DFT results

We ran LDA (VWN) on Ti₆CoSe₂ (#189) and found that its N(E) within ~0.2 eV of E_F is 0.754 states/eV per atom.
When SrIrGe₂ (#166) (under biaxial strain of +1.5% in the (0001) plane) is calculated with DFT-PBEsol, the N(E) within ~0.2 eV of E_F is 0.659 states/eV per atom, the mean Fermi speed is 4.035 10⁵ m/s, the strain energy is 6.196 meV per atom and the avg. in-plane stress (+ = tension) is 3.194 GPa.
We ran DFT-HSE06 on HfCuSi₂ (#129) (under biaxial strain of +1.2% in the (001) plane) and found that its N(E) within ~0.2 eV of E_F is 0.325 states/eV per atom, its strain energy is 3.448 meV per atom and its avg. in-plane stress (+ = tension) is 3.066 GPa.
When Mo₈FeW (#2) is calculated with DFT-PBEsol (remark: not the ground state), the N(E) within ~0.2 eV of E_F is 0.696 states/eV per atom, the degree of spin polarisation around E_F is 11.05 %, the polycrystalline shear modulus in the Voigt-Reuss-Hill approximation is 119.5 GPa, the aggregate Young's modulus Y (VRH) is 312.5 GPa, the maximum local spin moment is 2.312 μ_B and the Voigt-Reuss-Hill Poisson ratio ν_VRH is 0.308.